Computed values

When O-doped Σ7 (0001) twist grain boundary in hcp Ru (substituted for Ru where the boundary is most open, one solute atom per 1.33 nm² of grain boundary) is calculated with r²SCAN (remark: this method missed its lab check; the solute relaxes over 1 Å off that site), the segregation energy from interstitial solution in bulk ruthenium (negative when the solute is bound) is -0.50 eV.
When N at the coincidence interface of Ru(0001) with N-terminated TiN(111) (one solute atom per 1.01 nm², with TiN strained 0.3% and 0.3% to fit a 16:13 surface-cell match at 13.9° rotation) is calculated with r²SCAN (remark: not checked against measurements; an idealized interface, with no sites tried inside the TiN), the lowest segregation energy, referenced to an interstitial site in bulk Ru (negative values favour segregation) is -0.66 eV.
When N at the coincidence interface between Ru(0001) and β-Si₃N₄(0001) (one solute atom per 1.58 nm², with Si₃N₄ strained 2.6% and 2.6% to fit a 25:3 surface-cell match at 30° rotation) is calculated with RPBE (remark: not checked against measurements; an idealized interface, with no sites tried inside the Si3N4), the lowest segregation energy, referenced to an interstitial site in bulk Ru (negative values favour segregation) is -2.19 eV.
We ran r²SCAN on hydrogen segregated at the Ru(0001)∥N-terminated WC-type TaN(0001) coincidence interface (solute at an Ru site, 2.0 Å from the interface plane, 1.01 nm² of interface per solute atom, matching 16:13 surface unit cells, rotated 13.9°, TaN at 2.2% and 2.2% strain) (remark: not checked against measurements; an idealized interface, with no sites tried inside the TaN; the solute relaxes over 1 Å off that site) and found that its segregation energy from interstitial solution in bulk ruthenium (negative when the solute is bound) is 0.07 eV.